First-principles data

Task: estimate the SevenNet-l3i5 (machine-learned potential) result for RuCoSi$_{4}$ (R$\bar{3}$m, no. 166).
Answer: elastic constant C$_{44}$ 62.73 GPa, Poisson's ratio (Voigt–Reuss–Hill average) 0.436, polycrystalline longitudinal sound velocity 5.832 km s⁻¹, aggregate shear-wave velocity V$_{S}$ 1.968 km s⁻¹ and θ$_{D}$ from elastic constants 278.0 K

Task: estimate the DFT-PBE result for FeB-type TiSi (Pnma).
Answer: electronic DOS in a window of about ±0.2 eV centered on the Fermi energy 0.314 states/eV per atom

Q: What does DFT-r2SCAN give for AlB$_{3}$N$_{4}$ (Imm2, no. 44) (at 6 GPa) (remark: doubtful)?
A: The average electron effective mass is 0.82 m_0.

Task: estimate the DFT-r2SCAN result for HfSiGe$_{2}$ (P$\bar{4}$m2, no. 115).
Answer: heat of formation 0.35 eV/atom

When GeO2 (P41212) is measured, a = 4.99, c = 7.06 Å (α-cristobalite type). When GeO2 (phase not stated) is measured, the density is 4.28 g/cm³.
Q: What does DFT (LDA) give for GeO$_{2}$ (germanium dioxide) (P4$_{1}$2$_{1}$2, no. 92)?
A: The D$_{calc}$ is 4.200 g/cm3, the mean nearest-neighbour (NN) spacing is 1.741 Å, the lattice parameter a is 4.842 Å, the unit-cell edge length c is 7.059 Å and the average nearest-neighbor distance at the 4-coordinate Ge site is 1.742 Å.

Task: estimate the DFT-PBEsol result for Cs$_{2}$TaPAs (Immm, no. 71) (remark: doubtful: it relaxed to a cell whose proportions differ from the given one's by over 8%).
Answer: atomic volume 34.0 A^3/atom

Q: What does DFT-PBE give for Ti$_{8}$Al$_{2}$C$_{3}$N$_{3}$ (P$\bar{3}$m1, no. 164) (remark: doubtful: the average over energy may be far from the value at the Fermi level itself, and can even change the other way)?
A: The electronic DOS in a window of about ±0.4 eV centered on the Fermi energy is 0.446 states/eV per atom.

Experimentally, CoSi (P213) has a formation enthalpy of -100 kJ/mol (298 K).
Q: What does DFT-PBE give for CoSi (P63/mmc)?
A: The heat of formation is -0.36 eV/atom.

Task: estimate the PET-OMat-S (machine-learned potential) result for ZrNi6Si6 (P6/mmm).
Answer: atomic volume 12.3 A^3/atom

Q: What does PET-MAD-S 1.6 (machine-learned potential) give for TaWMo2N4 (P3m1)?
A: The B$_{0}$ is 255 GPa.

Q: What does PET-MAD-S 1.6 (machine-learned potential) give for La$_{2}$Ir$_{2}$Ga$_{3}$Sb$_{3}$ (Cm, no. 8) (+2% biaxial strain in the (001) plane, other dimensions held)?
A: The ΔE vs. the undeformed cell is 10.78 meV/atom and the mean in-plane stress (negative in compression) is 3.611 GPa.

Q: What does DFT-PBEsol give for Tl$_{2}$OsCl$_{3}$Br$_{3}$ (Fmm2, no. 42) (+3.6% biaxial strain in the (001) plane)?
A: The lattice parameter a is 9.952 Å, the lattice constant b is 10.42 Å, the unit-cell edge length c is 9.499 Å, the D$_{calc}$ is 6.374 g/cm3, the mean nearest-neighbour (NN) spacing is 2.613 Å and the smallest first-neighbour distance of osmium is 2.314 Å.

Task: estimate the optB86b-vdW result for PtNi2 (Immm) (-3% uniaxial strain along [100], other dimensions held).
Answer: net spin moment 0.54 μ_B/atom

Task: estimate the DFT-PBE result for Sn$_{2}$GeSiO$_{8}$ (Cmmm, no. 65).
Answer: maximum first-shell bond length around tin 2.108 Å

Q: What does DFT-PBEsol give for IrCo$_{7}$Si$_{4}$ (Pmm2, no. 25)?
A: The heat of formation is -0.45 eV/atom.

Task: estimate the DFT-PBE result for CsBrF (I4/mmm, no. 139) (+0.75% biaxial strain in the (001) plane).
Answer: average electron effective mass 1.52 m_0

Q: What does DFT-PBEsol give for TiGaAl (I4$_{1}$md, no. 109) (+3% uniaxial strain along [001], other dimensions held)?
A: The electronic DOS in a window of about ±0.4 eV centered on the Fermi energy is 0.457 states/eV per atom, the ΔE vs. the undeformed cell is 8.469 meV/atom and the uniaxial stress (tension positive) is 6.114 GPa.

Q: What does PET-MAD-S 1.6 (machine-learned potential) give for Cd$_{2}$Ag$_{3}$In$_{3}$ (P$\bar{6}$m2, no. 187)?
A: The heat of formation is 0.00 eV/atom.

Task: estimate the PBE0 result for Pb$_{3}$HfTi$_{2}$O$_{9}$ (Cmmm, no. 65).
Answer: calculated bandgap energy 3.98 eV

Q: What does DFT-PBEsol give for Re (rhenium) (Fm$\bar{3}$m, no. 225)?
A: The electronic DOS in a window of about ±0.2 eV centered on the Fermi energy is 0.863 states/eV per atom, the ⟨v$_{F}$⟩ is 7.237 10⁵ m/s, the unscreened plasma energy averaged over polarisation directions is 9.405 eV and the bulk resistivity × MFP, directional mean is 4.567 10⁻¹⁶ Ω m².

Q: What does DFT-PBE give for HfMoSe4 (#10)?
A: The electronic DOS in a window of about ±0.2 eV centered on the Fermi energy is 0.590 states/eV per atom.

Q: What does DFT-PBEsol give for Na$_{6}$SbBi (P$\bar{6}$m2, no. 187) (+2% uniaxial strain along [0001])?
A: The ΔE vs. the undeformed cell is 1.213 meV/atom and the uniaxial stress (tension positive) is 0.802 GPa.

Q: What does PET-OMat-S (machine-learned potential) give for VNbS$_{4}$ (Cmmm, no. 65)?
A: The atomic volume is 19.3 A^3/atom.

Q: What does DFT-PBEsol give for ordered Zr$_{0.5}$Ti$_{0.5}$Ge (Pmma, no. 51)?
A: The heat of formation is -0.60 eV/atom.

Task: estimate the DFT-PBEsol result for ZrNbCN (P4/mmm, no. 123) (+0.5% biaxial strain in the (001) plane).
Answer: electronic DOS in a window of about ±0.2 eV centered on the Fermi energy 0.362 states/eV per atom, ⟨v$_{F}$⟩ 7.819 10⁵ m/s, ΔE vs. the undeformed cell 1.175 meV/atom and mean in-plane stress (negative in compression) 3.361 GPa

Task: estimate the RPBE result for PdNiAg$_{2}$ (Pmmm, no. 47) (+0.8% biaxial strain in the (010) plane).
Answer: net spin moment 0.12 μ_B/atom

Task: estimate the DFT-PBE result for BaLi2SnSe4 (I-42m).
Answer: atomic volume 27.9 A^3/atom

Measurements on Cu2Se (phase not stated) find a hole mass of 0.5 m_e (300 K).
Task: estimate the DFT-PBE result for Cu$_{2}$Se (copper(I) selenide) (Pn$\bar{3}$m, no. 224) (remark: doubtful).
Answer: hole effective mass m$_{h}$* harmonically averaged over directions 0.704 m_0

Task: estimate the PET-OMat-S (machine-learned potential) result for HfTa$_{2}$NbN$_{4}$ (P$\bar{6}$m2, no. 187) (+2.4% biaxial strain in the (0001) plane).
Answer: atomic volume 11.3 A^3/atom

Task: estimate the PBE+D3(BJ) result for WMoS$_{3}$Se (Cm, no. 8) (+3% biaxial strain in the (100) plane).
Answer: maximum first-shell bond length around tungsten 2.544 Å and strain perpendicular to the (100) plane -1.540 %

Q: What does HSE06@PBE give for Al$_{3}$P$_{2}$As (Imm2, no. 44)?
A: The calculated bandgap energy is 2.15 eV.

Q: What does DFT-PBE give for an isolated sheet of InGaSSe (+2% uniaxial strain along a shortest lattice vector, other dimensions held) (remark: doubtful)?
A: The VBM depth below vacuum is 5.99 eV.